Computed values

Eu3Zn2Ga in P4/mmm
functional: PBEsol
volume: 24.3 Å³/atom

tetragonal MgTaIr2 in I4/mmm, no. 139
functional: PET-OMat-S (machine-learned potential)
lowest optical phonon at the zone centre (negative if imaginary): 115.3 cm⁻¹

monoclinic VTaGe4 in C2/m, no. 12, at p = 20 GPa
functional: optB88-vdW
density of states within about 0.2 eV of the Fermi level: 0.336 states/eV per atom

spinel zinc gallate
functional: LDA
theoretical smallest direct gap: 2.698 eV

Ga2Al2B3As7 in I-4m2
functional: r²SCAN
theoretical smallest direct gap: 0.933 eV

tetragonal ScPdAg in I4mm, no. 107
functional: r²SCAN
density of states within about 0.2 eV of the Fermi level: 0.564 states/eV per atom
mean Fermi velocity: 4.495 10⁵ m/s
Drude plasma energy (mean over directions): 4.595 eV
Drude plasma energy (in the basal plane): 4.469 eV
Drude plasma energy (along c): 4.837 eV
resistivity times mean free path, ρλ (mean over directions): 12.14 10⁻¹⁶ Ω m²

InGa3PSb3 in P3m1, +1% uniaxial strain along [0001]
functional: HSE12+SOC
theoretical band gap: 0.26 eV

monoclinic Ca2LaTaO6 in C2/m, no. 12
functional: TM
hole mass (harmonic mean over directions): 2.270 m_e

rhombohedral BeZn3Se3Te in R3m, no. 160
functional: r²SCAN
static dielectric constant: 9.6

K6O2Te in P-31m, on the lattice of K6O2Se
functional: r²SCAN
theoretical band gap: 1.31 eV

monoclinic Zr3TiN4O2 in Cm, no. 8
functional: r2SCAN+rVV10
remark: doubtful
electron effective mass: 1.16 m_e

rhombohedral Ga7P3Bi2Sb2 in R3m, no. 160
functional: MS1
remark: doubtful: it includes the strain energy of another functional's geometry
formation energy: -0.11 eV/atom

tetragonal LaTaAs in P4/nmm, no. 129
functional: HSEsol
elastic constant C11: 132.9 GPa
elastic constant C12: 156.2 GPa
elastic constant C13: 55.53 GPa
elastic constant C33: 140.8 GPa
elastic constant C44: 53.64 GPa

L12 Ni3Ge, -4.5% (111) biaxial strain, out-of-plane dimension fixed
functional: rSCAN
remark: doubtful: the average over energy may be far from the value at the Fermi level itself, and can even change the other way
density of states within about 0.2 eV of the Fermi level: 0.505 states/eV per atom

hexagonal BiCuO2 in P6_3/mmc, no. 194, same cell size and shape as YCuO2
functional: evGW0@r2SCAN
theoretical smallest direct gap: 2.259 eV

hexagonal zirconium disilicide (ZrSi2) in P6_222, no. 180
functional: r2SCAN+rVV10
theoretical band gap: 0.00 eV
expt.: ZrSi2 (phase not stated): band gap 0 eV (metallic, no gap)

AgGaSe2O8 in C2/m, -3% biaxial strain in the (001) plane
functional: MACE-MPA-0 (machine-learned potential)
energy relative to the unstrained cell: 10.05 meV/atom
mean in-plane stress, positive in tension: -3.643 GPa

tetragonal Al3P2As in I-4m2, no. 119, +0.5% isotropic strain within the (001) plane
functional: PBEsol
volume: 21.4 Å³/atom

cubic NbAgCo4 in F-43m, no. 216
functional: BEEF-vdW
density of states within about 0.4 eV of the Fermi level: 1.265 states/eV per atom
spin polarisation near the Fermi level: -55.44 %
largest spin moment on one atom: 1.253 μB

hexagonal Ti4ZnAlN2 in P-6m2, no. 187
functional: PBEsol
bulk modulus: 160 GPa

monoclinic Sr2PbS4 in P2_1/m, no. 11
functional: PBEsol
theoretical band gap: 0.95 eV

Cs2Rb2NaAg3S4 in Fmm2
functional: PBEsol
lowest optical phonon at the zone centre (negative if imaginary): 33.50 cm⁻¹

tetragonal Ag2ZnSiS4 in I-4, no. 82, same cell size and shape as Ag2ZnGeS4
functional: PBEsol
theoretical smallest direct gap: 1.542 eV
expt.: unstrained Ag2ZnSiS4 (monoclinic, Pc): band gap 3.28 eV (direct)

monoclinic gallium antimonate (GaSbO4) in P2_1/c, no. 14
functional: B1WC
theoretical band gap: 2.77 eV

Al2Ga2TeSSe4 in Pm
functional: r2SCAN+rVV10
remark: doubtful: it includes the strain energy of another functional's geometry
energy of mixing from AlGaSSe2 and AlGaTeSe2 in the R3m structure: 14.16 meV/atom

Sn in Fm-3m
functional: WC
remark: doubtful
density of states within about 0.4 eV of the Fermi level: 0.464 states/eV per atom

trigonal MgZn5O6 in P-3m1, no. 164, +0.5% [0001] uniaxial strain
functional: r²SCAN
remark: without LO-TO splitting
highest zone-center phonon: 617 cm-1

tetragonal NbCuIn2 in P4/mmm, no. 123
functional: HSE06
theoretical band gap: 0.00 eV

trigonal BaMg5P4 in P-3m1, no. 164
functional: HSE06
theoretical smallest direct gap: 2.237 eV
hole mass (harmonic mean over directions): 0.325 m_e

Y3SbBi2 in P-3m1
functional: PBEsol
volume: 29.7 Å³/atom

Sr3CaS4 in Pm-3m
functional: AM05
volume: 25.9 Å³/atom

tetragonal TiGaAl in P4/nmm, no. 129
functional: HSE06
density of states within about 0.2 eV of the Fermi level: 0.412 states/eV per atom